DFT results

PBEsol predicts that Sb substituting for Ge in inverse Heusler Mn2CoGe (F-43m) (1 in 8) (remark: doubtful) has a ΔE_sub of 1.17 eV.

HSE06 predicts that Ge substituting for W (site 2 of 2) in monoclinic WO3 (P21/c) (1 in 8) (remark: doubtful) has a ΔE_sub of 6.81 eV.

r2SCAN predicts that Ba substituting for Sr in Sr2Pd6BSi (R-3m) (1 in 8) has a ΔE_sub of 0.34 eV.

r2SCAN gives a substitutional Sn impurity at the Ge site (SnGe) (next to 3 Cu and 6 Sc) in ScCuGe (P31m) (1 in 9) a ΔE_sub of 0.95 eV.

r2SCAN-L gives Cd substituting for Pd (6-fold site) in BaPd5 (P6/mmm) (1 in 30) (remark: doubtful: it includes the strain energy of another functional's geometry) a ΔE_sub of -0.68 eV.

PET-MAD-S 1.6 (machine-learned potential) predicts that a substitutional Ga impurity at the Si site (GaSi) (site 1 of 2) in NbTi2Si2C5 (P3m1) (1 in 8) has a ΔE_sub of 1.00 eV.

PBEsol gives P substituting for S (6-fold site) in Ca3Sc3ZnS8 (R-3m) (1 in 16) a ΔE_sub of 1.38 eV.

PBEsol gives a substitutional Mo impurity at the Cd site (MoCd) in CdAs2 (I4_122) (1 in 16) (remark: doubtful) a ΔE_sub of 2.79 eV.

PET-OMat-S (machine-learned potential) gives a substitutional Ag impurity at the Ti site (AgTi) in tetragonal SrTiO3 (1 in 8) a ΔE_sub of 10.95 eV.

PET-OMat-S (machine-learned potential) gives a substitutional As impurity at the Si site (AsSi) in Heusler MnCo2Si (Fm-3m) (1 in 8) a ΔE_sub of 1.24 eV.

PBEsol predicts that a substitutional In impurity at the Pb site (InPb) in PbSi3 (P-4m2) (1 in 8) has a ΔE_sub of -0.22 eV.

PBEsol predicts that Cd substituting for Mg (next to 1 Mg, 9 Ni, 3 Rh and 3 Y) in Mg3YRhNi7 (Cm) (1 in 9) has a ΔE_sub of 0.45 eV.

LDA predicts that a substitutional Al impurity at the Ga site (AlGa) (next to 4 Sb) in Ga7P2As2Sb3 (P1) (1 in 14) (remark: doubtful: it includes the strain energy of another functional's geometry) has a ΔE_sub of 0.02 eV.

SCAN+rVV10 predicts that Ag substituting for In (site 1 of 2) in bixbyite In2O3 (Ia-3) (1 in 16) (remark: doubtful: it includes the strain energy of another functional's geometry) has a ΔE_sub of 4.98 eV.

PBEsol predicts that a substitutional Ge impurity at the As site (GeAs) in In6P3As2Sb (P1) (1 in 6) has a ΔE_sub of 1.13 eV.

r2SCAN+rVV10 gives a substitutional Zr impurity at the Sr site (ZrSr) in tetragonal SrHfO3 (I4/mcm) (1 in 8) a ΔE_sub of 4.44 eV.

r2SCAN predicts that Cd substituting for Mg in MgLa2Pd3As4 (P-4m2) (1 in 4) has a ΔE_sub of 0.99 eV.

PBEsol gives a substitutional Cu impurity at the Fe site (CuFe) (8-fold site) in Fe6SnSi (P4/mmm) (1 in 24) a ΔE_sub of 0.65 eV.

r2SCAN predicts that V substituting for Ge in Cu2ZnGeTe4 (I-42m) (1 in 5) has a ΔE_sub of -0.39 eV.

PBEsol gives As substituting for P in YPt3P (Pm) (1 in 6) a ΔE_sub of 1.07 eV.

PET-OMat-S (machine-learned potential) gives a substitutional Zr impurity at the Sc site (ZrSc) in ScCuGa2 (P4/mmm) (1 in 8) a ΔE_sub of -0.13 eV.

r2SCAN+D3(BJ) predicts that a substitutional Li impurity at the Zn site (LiZn) (site 3 of 3) in SrZn3 (C2/m) (1 in 27) has a ΔE_sub of 0.18 eV.

MACE-MPA-0 (machine-learned potential) predicts that a substitutional Bi impurity at the Si site (BiSi) (next to 4 Hf, 4 Nb and 1 Zr) in HfZrNb2Si2 (I4mm) (1 in 10) has a ΔE_sub of 2.08 eV.

r2SCAN gives a substitutional Si impurity at the C site (SiC) in Hf2PbC MAX phase (1 in 8) a ΔE_sub of 2.52 eV.

PET-OMat-S+D3(BJ) (machine-learned potential) predicts that a substitutional Hf impurity at the Zn site (HfZn) (site 2 of 8) in ZnS (P3m1) (1 in 24) has a ΔE_sub of 1.12 eV.

r2SCAN+D3(BJ) gives a substitutional Ga impurity at the Hg site (GaHg) in Cd3HgS3Se (Cm) (1 in 4) (remark: doubtful: it includes the strain energy of another functional's geometry) a ΔE_sub of -0.33 eV.

PBEsol+D3(BJ) predicts that a substitutional I impurity at the S site (IS) (site 1 of 3) in Ga4TeS3 (Cm) (1 in 12) (remark: doubtful: it includes the strain energy of another functional's geometry) has a ΔE_sub of 1.52 eV.

HSE06 predicts that a substitutional Al impurity at the Ga site (AlGa) in Sr2Au3Ga (Pmm2) (1 in 4) has a ΔE_sub of 0.14 eV.

HSE06 predicts that P substituting for S in In2S2Se (I41md) (1 in 16) has a ΔE_sub of 2.18 eV.

r2SCAN gives a substitutional Nb impurity at the Ti site (NbTi) in Ti2W (P-3m1) (1 in 36) a ΔE_sub of -0.13 eV.

PBEsol predicts that Se substituting for S (6-fold site) in La3NOS2 (C2/m) (1 in 8) has a ΔE_sub of 0.28 eV.

r2SCAN+rVV10 predicts that a substitutional Mo impurity at the Nb site (MoNb) in CrTi2NbN4 (P2/m) (1 in 4) (remark: doubtful: it includes the strain energy of another functional's geometry) has a ΔE_sub of 1.45 eV.